Calculated properties

bare (001) surface of monoclinic HfO₂, surface Hf atom (bonded to 6 O, and to F of the adsorbate; 1.1 Å below the adsorbate-free surface's top heavy atom) beside reacted MoF6 (split into F4Mo (on Hf and O) and 2 × F (on Hf)), surface coverage 0.95 nm⁻² / r²SCAN ΔSCF on r²SCAN+rVV10 geometries (remark: its lab check passed, but had no case like this; the surface is metastable, as it has a lower form; other products may be lower; less sure for a transition metal in a compound) / Hf 4f7/2 binding energy shift relative to the substrate peak -0.02 eV / initial-state contribution to the substrate-referenced hafnium 4f7/2 binding-energy shift -0.21 eV / final-state contribution to the Hf 4f7/2 core-level shift relative to the substrate peak 0.19 eV